DFT results

Au1 Ta4 in I4/m, No. 87 / DFT (PBEsol) / density of states within about 0.2 eV of the Fermi energy: 0.855 states/eV per atom / G_Hill: 66.09 GPa / Hill Young's modulus EH: 179.4 GPa / elastic stiffness constant C11: 295.6 GPa / elastic stiffness constant C12: 139.5 GPa / elastic stiffness constant C13: 187.5 GPa
BaLaNS in Pca21 / GW (G₀W₀@PBEsol) / calculated bandgap energy: 1.80 eV